[PBEsol] SnZn2SeS2 [C2/m], on the lattice of SnNi2SeS2: density of states within about 0.4 eV of the Fermi energy = 0.182 states/eV per atom
[HSE06] ZnNa2SiSe4 [I-4, no. 82], at 2 GPa: ΔV/V0 = -6.778 %
[HSE12s] NiPt4Co4 [I4/mmm, no. 139]: density of states within about 0.2 eV of the Fermi energy = 0.362 states/eV per atom, spin polarisation of the electronic states near the Fermi level = -28.06 %, largest single-site spin moment (m_max) = 2.401 Bohr magnetons
[r2SCAN] Hg2Mg2Sr [I4/mmm, no. 139]: density of states within about 0.2 eV of the Fermi energy = 0.522 states/eV per atom
[PET-MAD-S 1.6 (machine-learned potential)] tungsten diarsenide [Cmc2_1, no. 36] (remark: without LO-TO splitting): maximum zone-center phonon frequency (no LO-TO splitting) = 288 1/cm
[N12] GaRh2Mn [Fm-3m, no. 225], spins parallel: magnetization M = 1.03 μ_B/atom
[HSE06+BSE] HfBaSb2O8 [C2/m, no. 12]: lowest direct exciton binding energy = 1.320 eV, lowest bright exciton energy = 3.086 eV, index of refraction at 589 nm (excitons included) = 1.919
[AM05] SnAg3Pt4 [I4/mmm, no. 139], +2.4% biaxial strain in the (110) plane (remark: doubtful: the k-mesh, or the interpolation on it, may be too coarse): density of states within about 0.2 eV of the Fermi energy = 0.380 states/eV per atom
[SCAN+rVV10] niobium oxide dichloride [C2/m, no. 12]: E_form = -2.13 eV atom⁻¹; vs lab value: NbOCl2 (C2): formation enthalpy -185.1 kcal/mol (298 K)
[r²SCAN+D3(BJ)] W2SSe3 [P3m1, no. 156]: E_form = -0.70 eV atom⁻¹
[PBEsol] SnGe3Pb6 [R3m, no. 160]: density of states within about 0.2 eV of the Fermi energy = 0.246 states/eV per atom
[PBEsol] Hf5ZrS3 [R3]: density of states within about 0.2 eV of the Fermi energy = 0.299 states/eV per atom, Voigt–Reuss–Hill shear modulus = 59.25 GPa, Young's modulus (Voigt–Reuss–Hill average) = 156.1 GPa, C11 = 211.7 GPa, C12 = 90.24 GPa, C13 = 116.1 GPa
[r2SCAN] Al2Ga4PSb5 [P3m1, no. 156]: lattice parameter a = 4.250 Å, c lattice constant = 21.07 Å, theoretical density = 4.901 g/cc, mean nearest-neighbour (NN) spacing = 2.580 Å, distance from antimony to the closest atom in its first coordination shell = 2.623 Å, longest Sb bond length in the first coordination shell = 2.685 Å
[r2SCAN] V2La2B3 [C2/m, no. 12]: d_avg (B site to first-shell neighbours) = 2.094 Å
[PBEsol] VNb2TaO10 [Cm, no. 8], at 4 GPa: hole effective mass mh* harmonically averaged over directions = 1.925 m₀
[LDA] AlCoRuMo [Pmmm, no. 47], on the lattice of TaRuCoAl: orbital moment m_orb of the most strongly magnetic element = 0.063 Bohr magnetons
[PET-OMAD-S (machine-learned potential)] PbTlBr3 [Pm-3m, no. 221] (remark: without LO-TO splitting): maximum zone-center phonon frequency (no LO-TO splitting) = 113 1/cm
[r2SCAN] GaZnCo2Ir2Ti2 [P-4m2, no. 115]: density of states within about 0.2 eV of the Fermi energy = 0.335 states/eV per atom, spin polarisation of the electronic states near the Fermi level = 62.30 %, Voigt–Reuss–Hill shear modulus = 72.90 GPa, Young's modulus (Voigt–Reuss–Hill average) = 195.1 GPa, C11 = 336.2 GPa, C12 = 90.78 GPa
[SevenNet-0 (machine-learned potential)] SnHgCuAgSe4 [Aem2, no. 39]: V/N = 27.6 Å³/atom
[PET-OMat-S (machine-learned potential)] GaNiZr4N2 [P-6m2, no. 187]: Voigt–Reuss–Hill shear modulus = 70.72 GPa, Young's modulus (Voigt–Reuss–Hill average) = 182.7 GPa, C11 = 242.9 GPa, C12 = 101.5 GPa, C13 = 100.1 GPa, C33 = 226.0 GPa
[MEAM (force field)] L12 Ni3Pt [Pm-3m, no. 221], +1% biaxial strain in the (111) plane: V/N = 12.1 Å³/atom
[HSEsol] GaB3N2P2, 2D sheet: calculated energy band gap = 2.53 eV
[r2SCAN] Ga2CaSSe3 [P1, no. 1]: hole effective mass mh* harmonically averaged over directions = 1.077 m₀
[HSE03] Pd6In2B [Fm-3m, no. 225]: density of states within about 0.2 eV of the Fermi energy = 0.319 states/eV per atom
[r²SCAN+D3(BJ)] AlGa7TeSe7 [P3m1, no. 156], +0.5% uniaxial strain along [1-100]: calculated energy band gap = 1.06 eV
[OFR2] Sc3InO [Pm-3m], +0.5% uniaxial strain along [111]: V/N = 17.2 Å³/atom
[HSE06] Pd2LaSbAs [P4/nmm, no. 129]: calculated energy band gap = 0.00 eV
[RPA@r²SCAN] niobium monoxide [I-4m2, no. 119]: E_form = -1.55 eV atom⁻¹; vs lab value: NbO (NaCl type with ordered vacancies, Pm-3m): formation enthalpy -2.1747 eV/atom (single crystal, 298.15 K, emf equilibria)
[optPBE-vdW] ZrRuCoGa [F-43m]: lowest ω_opt(Γ) (< 0 if imaginary) = 180.5 1/cm
[MS-B86bl] Ru2AgCu5 [P3m1]: calculated energy band gap = 0.00 eV
[LDA+SOC] NpAs2 [P4/nmm]: density of states within about 0.2 eV of the Fermi energy = 1.536 states/eV per atom, largest single-site spin moment (m_max) = 2.211 Bohr magnetons, magnitude of the largest atomic orbital magnetic moment = 2.762 Bohr magnetons; vs lab value: ordered moment 1.45 μB (single crystal, for Np, ferromagnetic phase below 18 K, moments along c, neutron diffraction)
[LDA] SnNa2Br4 [Cmmm, no. 65]: E_form = -1.46 eV atom⁻¹